Within r2SCAN ΔSCF on r2SCAN+rVV10 geometries, a surface Hf atom (bonded to 5 O and N, and to F of the adsorbate; 1.3 Å below the adsorbate-free surface's top heavy atom) beside reacted NF3 (split into F2N (on N) and F (on Hf)) on aminated (001) surface of monoclinic HfO2 with 3.8 bridging NH2 and 3.8 bridging OH groups per nm² (coverage 0.95 per nm²) (remark: its lab check passed, but had no case like this; the surface is metastable, as it has a lower form; its calibration, in a metal, may not carry over; other products may be lower; less sure for a transition metal in a compound) is found to have a core-level Hf 4f7/2 binding energy (from the vacuum level of the adsorbate-free surface, calibrated to one measured line) of 20.92 eV.